Zn2As3I (C2/c), uniaxial strain ε = +0.75% along [010] by PBE+D3 => calculated smallest valence-to-conduction band gap at the same k-point 1.179 eV